{"formula": "AgAuCdO4", "sg": "P-1, no. 2", "xc": "r2SCAN", "computed band gap [eV]": 1.1}
{"formula": "Ru4Pt", "sg": "P63/mmc", "xc": "HSE06", "elastic constant C33 [GPa]": 603.6, "elastic constant C44 [GPa]": 119.8, "Poisson's ratio (Hill average)": 0.304}
{"formula": "BeHg3S4(100) surface", "sg": "I-42m, no. 121", "case": "t_film = 5.6 Å", "xc": "N12", "ionization potential [eV]": 6.0}
{"formula": "V2ZnN", "sg": "P6_3/mmc, no. 194", "xc": "PET-MAD-S 1.6 (machine-learned potential)", "shear modulus (Hill average) [GPa]": 85.92, "Young's modulus (Hill average) [GPa]": 216.1, "elastic constant C11 [GPa]": 248.4, "elastic constant C12 [GPa]": 77.05, "elastic constant C13 [GPa]": 112.0, "elastic constant C33 [GPa]": 238.8}
{"formula": "CoGa2", "sg": "Cmcm", "xc": "MS-PBEl", "density of states within about 0.4 eV of the Fermi level [states/eV per atom]": 0.391}
{"formula": "chalcopyrite CdSnP2", "sg": "I-42d, no. 122", "case": "Ga(Cd), substitution level 1/8", "xc": "r²SCAN+SOC", "substitution energy [eV]": 0.4}
{"formula": "Na3Ca3AlP4", "sg": "P63mc", "case": "neutral P interstitial, 44-atom cell", "xc": "HSE06", "remark": "doubtful", "computed widest gap near the Fermi level [eV]": 0.722}
{"formula": "NbNi5", "sg": "F-43m, no. 216", "case": "neutral Ni(Nb), 24-atom supercell, Nb-rich conditions", "xc": "HSE06", "remark": "doubtful: it includes the strain energy of another functional's geometry", "formation energy [eV]": 0.5}
{"formula": "Ni3In", "sg": "P63/mmc", "case": "Ca substituting for In, 1 in 6", "xc": "PBEsol", "lattice constant a [Å]": 5.316, "lattice constant c [Å]": 4.160, "mean distance from the doped site to its 12 nearest neighbours [Å]": 2.718, "change in volume per atom [%]": 1.821}
{"formula": "ordered CdS0.25Te0.75", "sg": "Amm2, no. 38", "case": "As(Te) (site 2 of 2), substitution level 1/12", "xc": "HSE06", "remark": "doubtful: a missing or small moment may come from starting with too little spin, or none", "computed gap between filled and empty levels [eV]": 0.000}
{"formula": "Fe3Pd4Co", "sg": "I4/mmm, no. 139", "xc": "PBEsol", "magnetic moment [μB/atom]": 1.5}
{"formula": "Cs3IrF6", "sg": "C2/m", "case": "K substituting for Cs (6-fold site), 1 in 9", "xc": "PBEsol", "lattice constant a [Å]": 11.33, "lattice constant b [Å]": 6.581, "lattice constant c [Å]": 6.655, "mean distance from the doped site to its 6 nearest neighbours [Å]": 2.584, "change in volume per atom [%]": -3.460}